Compound  Space group  Functional  Auxiliary-field quantum Monte Carlo correction to the cohesive energy [eV atom⁻¹]
selenium dibromide  P42/mnm  AFQMC on cohesion (against r2SCAN)  0.01
Ruddlesden-Popper Sr2ZrO4  -  AFQMC on cohesion (against r2SCAN)  -0.02